DFT results

| Compound | Space group | System | Theory | Remark | Result |
|---|---|---|---|---|---|
| La$_3$ScS | Pm$\bar{3}$m | - | DFT-HSE06 | - | highest Γ-point phonon frequency of the simulation cell 330.1 1/cm |
| Li$_2$CuBiS$_4$ | I$\bar{4}$2m | - | DFT-r2SCAN | - | highest Γ-point phonon frequency of the simulation cell 382.0 1/cm |
| ordered Ge$_{0.5}$Sn$_{0.5}$Se | C2/m | - | DFT-PBEsol | doubtful: differences from other cells or methods may come from unequal k-meshes, smearings or other settings | highest Γ-point phonon frequency of the simulation cell 155.3 1/cm |
| Ta$_4$Cu$_3$AgAl$_4$ | P2/m | - | EAM (force field) | doubtful: it relaxed to a cell whose proportions differ from the given one's by over 8% | highest Γ-point phonon frequency of the simulation cell 436.6 1/cm; enthalpy of mixing ΔH$_{mix}$ from the Imma end members TaCuAl and TaAgAl 7.470 meV per atom |
| zinc-blende BeSe | F-43m | - | DFT-PBEsol | - | highest Γ-point phonon frequency of the simulation cell 610.2 1/cm |
| PtGaGe | F$\bar{4}$3m | - | PET-MAD-S 1.6 (machine-learned potential) | - | highest Γ-point phonon frequency of the simulation cell 200.2 1/cm |
| SrPtGe$_3$ | Fmm2 | - | PET-MAD-S 1.6 (machine-learned potential) | - | highest Γ-point phonon frequency of the simulation cell 221.2 1/cm |
| Y$_2$AsN | P4/mmm | - | PET-OMat-S (machine-learned potential) | - | highest Γ-point phonon frequency of the simulation cell 281.3 1/cm |
| ordered In$_{0.375}$Ga$_{0.625}$Sb | I$\bar{4}$m2 | - | DFT-r2SCAN | - | highest Γ-point phonon frequency of the simulation cell 206.2 1/cm; enthalpy of mixing ΔH$_{mix}$ from the F$\bar{4}$3m end members InSb and GaSb 20.51 meV per atom |
| CaAuP | Cmcm | - | PET-OMat-S+D3(BJ) (machine-learned potential) | - | highest Γ-point phonon frequency of the simulation cell 330.9 1/cm |
| CoNiF2Br2 | Pm | - | rVV10 | - | highest Γ-point phonon frequency of the simulation cell 355.3 1/cm; largest on-site spin moment 2.521 μB; enthalpy of mixing ΔH$_{mix}$ from the P21/m end members CoFBr and NiFBr 6.853 meV per atom |
| Na$_3$Eu$_2$BiS$_6$ | C2/m | - | DFT-PBEsol | doubtful: the cells may be in different spin or electronic states, so their differences needn't come from the stated change | highest Γ-point phonon frequency of the simulation cell 239.6 1/cm |
| TiSHBr | R3m | - | HSE06+D3 | - | highest Γ-point phonon frequency of the simulation cell 1281 1/cm |
| Ca$_2$Zn | I4/mcm | - | DFT-r2SCAN | doubtful: the k-mesh, or the interpolation on it, may be too coarse | highest Γ-point phonon frequency of the simulation cell 176.5 1/cm |
| CdSb$_2$ | Pna2$_1$ | - | DFT-PBEsol | - | highest Γ-point phonon frequency of the simulation cell 182.4 1/cm; reciprocal of the direction-averaged inverse hole effective mass 0.324 m_0 |
| SnPbSSe | Cm | - | DFT-r2SCAN | doubtful: the cells may differ in a second way, such as a distortion that only some of them made, so their differences needn't come from the stated change | highest Γ-point phonon frequency of the simulation cell 207.8 1/cm |
| KNaZrCl$_6$ | I$\bar{4}$ | - | r2SCAN+D3(BJ)-ATM | - | highest Γ-point phonon frequency of the simulation cell 332.2 1/cm |
| CsKBiF$_6$ | P3m1 | - | DFT-r2SCAN | - | highest Γ-point phonon frequency of the simulation cell 468.8 1/cm |
| Mg$_2$CoPtSb$_2$ | P$\bar{4}$m2 | - | PET-OMat-S (machine-learned potential) | - | highest Γ-point phonon frequency of the simulation cell 281.9 1/cm; enthalpy of mixing ΔH$_{mix}$ from the F$\bar{4}$3m end members MgCoSb and MgPtSb -8.305 meV per atom |
| Nb2WPt | Immm | - | PET-OMat-S (machine-learned potential) | - | highest Γ-point phonon frequency of the simulation cell 210.2 1/cm |
| ordered ZnS$_{0.5}$Se$_{0.5}$ | Cm | - | Stillinger-Weber (force field) | - | highest Γ-point phonon frequency of the simulation cell 443.8 1/cm |
| Cu$_2$AuAsSe$_4$ | I$\bar{4}$2m | - | DFT-HSE06 | - | highest Γ-point phonon frequency of the simulation cell 269.0 1/cm |
| Cu$_2$GaBTe$_2$Se$_2$ | C2 | - | DFT (LDA) | - | highest Γ-point phonon frequency of the simulation cell 539.1 1/cm |
| Ti$_6$SnPb | Amm2 | - | MACE-MPA-0 (machine-learned potential) | - | highest Γ-point phonon frequency of the simulation cell 194.5 1/cm; enthalpy of mixing ΔH$_{mix}$ from the Cmcm end members Ti$_3$Sn and Ti$_3$Pb 1.902 meV per atom |
| LuInV$_2$O$_8$ | I$\bar{4}$ | - | DFT-r2SCAN | - | highest Γ-point phonon frequency of the simulation cell 835.8 1/cm; enthalpy of mixing ΔH$_{mix}$ from the I41/a end members LuVO$_4$ and InVO$_4$ 2.737 meV per atom |
| AlInGa2O4F4 | Amm2 | - | vdW-DF2 | - | highest Γ-point phonon frequency of the simulation cell 706.2 1/cm |
| MnPtF$_6$ | R$\bar{3}$ | +3% uniaxial strain along [11-20], other dimensions held | DFT-HSE06 | - | highest Γ-point phonon frequency of the simulation cell 643.1 1/cm; largest on-site spin moment 4.427 μB |
| ZnSe | P4$_2$/mnm | - | DFT-r2SCAN | - | highest Γ-point phonon frequency of the simulation cell 228.5 1/cm |
| MgZn$_3$Se$_2$Te$_2$ | C2 | - | DFT-PBEsol | - | highest Γ-point phonon frequency of the simulation cell 289.1 1/cm; enthalpy of mixing ΔH$_{mix}$ from the I$\bar{4}$2d end members Zn$_2$SeTe and Mg$_2$SeTe 10.69 meV per atom; reciprocal of the direction-averaged inverse hole effective mass 0.274 m_0 |
| LaScOTe$_2$ | P4/nmm | - | DFT-PBEsol | - | highest Γ-point phonon frequency of the simulation cell 497.6 1/cm |
| Ga4AlAs2N3 | P1 | - | DFT-r2SCAN | - | highest Γ-point phonon frequency of the simulation cell 610.9 1/cm; enthalpy of mixing ΔH$_{mix}$ from the I$\bar{4}$ end members Ga$_4$AlN$_5$ and Ga$_4$AlAs$_5$ 216.8 meV per atom |
| Rb$_2$K$_2$SeS | Pmn2$_1$ | - | DFT-HSE06 | - | highest Γ-point phonon frequency of the simulation cell 185.4 1/cm; enthalpy of mixing ΔH$_{mix}$ from the Pnma end members RbKS and RbKSe 3.151 meV per atom |